Simulation summary

In3NbS4 [#217]
functional: DD-r2SCANH+SOC
theoretical Eg^dir: 2.766 eV

MgScAu2Si2 [#187]
functional: DFT-PBEsol
lowest zone-center optical phonon frequency (negative if imaginary): 78.50 1/cm

Zr2Ir [#139]
functional: DFT-PBEsol
lowest zone-center optical phonon frequency (negative if imaginary): 124.7 1/cm
phonon resistivity ρph perpendicular to c at room temperature: 33.04 uOhm cm
c-axis resistivity due to electron-phonon scattering at room temperature: 32.15 uOhm cm
electron mean free path at room temperature: 4.637 nm

ordered CdSn0.5Si0.5Sb2 [#121]
functional: DFT-PBEsol
lowest zone-center optical phonon frequency (negative if imaginary): 32.51 1/cm

karelianite (V2O3), +0.8% uniaxial strain along [0001]
functional: SevenNet-0 (machine-learned potential)
lowest zone-center optical phonon frequency (negative if imaginary): 107.1 1/cm

Cs3Bi3SeS5 [#8]
functional: DFT-HSE06
theoretical energy band gap: 1.78 eV

CaYPt2 [#123], +1.5% uniaxial strain along [001]
functional: PET-OMat-S (machine-learned potential)
remark: without LO-TO splitting
top zone-centre optical mode: 216 1/cm

ZnAlInTiO6 [#146]
functional: DFT-r2SCAN
formation energy from the elements: -2.55 eV per atom

ordered Sc0.2In0.6Al0.2N [#160]
functional: rev-vdW-DF2
hole effective mass (harmonic mean over directions): 0.495 m_0

Ti3Ta3C4N2 [#99]
functional: DFT-HSE06
theoretical energy band gap: 0.00 eV

Cu6InSn [P-6m2]
functional: r2SCAN+SOC
V/N: 13.9 Å³ per atom

RhPt3 [#139]
functional: DFT-PBEsol
phonon resistivity ρph perpendicular to c at room temperature: 9.062 uOhm cm
c-axis resistivity due to electron-phonon scattering at room temperature: 11.13 uOhm cm
EPC constant λ: 0.528
electron mean free path at room temperature: 4.596 nm

YGaO2Se [#99]
functional: DFT-PBEsol
V/N: 16.2 Å³ per atom

ScLaInSn [#216]
functional: LDA (VWN)
DOS within ~0.2 eV of EF: 1.049 states/eV per atom
mean Fermi velocity ⟨vF⟩: 3.167 10⁵ m/s

Fe2P [#140]
functional: RPA@PBEsol
remark: doubtful: it includes the strain energy of another functional's geometry
formation energy from the elements: -0.17 eV per atom
experiment: Fe2P (P-62m): formation enthalpy = -163 kJ/mol (298 K)

Zr4InSnN2 [#187]
functional: DFT-r2SCAN
formation energy from the elements: -1.23 eV per atom

ScO2 [C2/m]
functional: DFT-PBEsol
lowest zone-center optical phonon frequency (negative if imaginary): 194.0 1/cm
mean κ_lat (T = 300 K): 22.91 W/mK
Tr(κL)/3 at room temperature with zero isotopic mass variance: 22.93 W/mK

TaP [#109], +0.8% biaxial strain in the (001) plane
functional: DFT-r2SCAN
lowest zone-center optical phonon frequency (negative if imaginary): 140.5 1/cm

LuGaNb2O8 [#8]
functional: DFT-PBEsol
arithmetic mean of the Voigt and Reuss shear moduli: 45.88 GPa
modulus of elasticity (Hill average): 125.6 GPa
frequency of the highest optical mode at Γ in the computed cell: 885.3 1/cm
mixing enthalpy with respect to C2/m GaNbO4 and C2/m LuNbO4: 36.94 meV per atom
isotropic Poisson ratio (VRH): 0.368
longitudinal sound velocity vl (polycrystalline): 6.222 km s⁻¹

NaLiS [#216]
functional: DFT-PBEsol
bulk modulus: 34 GPa

ordered Cd0.75Hg0.25S0.5Se0.5 [#160]
functional: r2SCAN+rVV10+SOC
remark: doubtful: it includes the strain energy of another functional's geometry
formation energy from the elements: -0.63 eV per atom

Nb11Os [#71], at 12 GPa
functional: HISS
theoretical energy band gap: 0.00 eV

Cu3N [#221], +2.4% biaxial strain in the (110) plane, other dimensions held
functional: DFT-r2SCAN
lowest zone-center optical phonon frequency (negative if imaginary): 90.42 1/cm

NaBiHf2O6 [#146], +3% uniaxial strain along [11-20], other dimensions held
functional: DFT-PBEsol
uniaxial normal stress (compression negative): 6.559 GPa